[r²SCAN] Cu-doped (10-12)[1-210] symmetric tilt GB in hcp Ru, substituting for Ru 2.9 Å from the boundary plane, one solute atom per 0.69 nm² (remark: this method missed its lab check): segregation energy from a substitutional site in bulk Ru (negative if bound) = -0.17 eV